Simulation summary

ordered Zr0.8Ti0.2Zn (1 1 0) (P4/mmm), t_film = 4.6 Å by HISS => calculated VBM–CBM gap 0.00 eV